Computed values

crystal, theory, remark, "migration barrier in the easiest direction minus the bulk's, plus the segregation energy [eV]"
diffusion of the Si self-interstitial along the (211) twin boundary in C11b MoSi2, RPBE, not checked against measurements, -2.79